Computed values

CuGa2LaPd(104) surface (P4/nmm) / DFT-r2SCAN / γ_surf: 1.20 J m⁻²
AlFe3Sc2 (P6_3/mmc) / DFT-r2SCAN / calculated band gap: 0.00 eV
Ba4Nb4O11 (P4/mmm), j: 0.0, double counting: following, bands: r2scan, kelvin: 600 / r2SCAN+DMFT at 600 K with J = 0 eV / magnetic-ion character at the poorer band edge in DMFT, set to 0 if gapless or if a wide band determines the gap: 0.00 %
ZrSnTe4 (Cmc21) / r2SCAN+rVV10 / formation energy per atom: -0.64 eV atom⁻¹
HfVW(112) surface (Imma) / DFT-r2SCAN / γ_surf: 2.79 J m⁻²
Mn3Pd7 (C2/m), (11-1) surface / DFT-r2SCAN / γ_surf: 1.76 J m⁻²
Cu5Cr2O10 (P-1) / DFT-HSE06 / calculated min. direct gap: 1.58 eV
C4NbTi3 (Pm-3m) / PBEsol+DMFT at 600 K with a fixed double counting, paramagnetic / Eg (DMFT, paramagnetic): 0.0 eV / m*/m_DFT from DMFT: 1.10 / Sommerfeld coefficient γ per formula unit from DMFT: 5.0 mJ/(mol K²) / instantaneous local moment from dynamical mean-field theory: 1.494 Bohr magnetons / long-time μ_loc (DMFT): 0.00 Bohr magnetons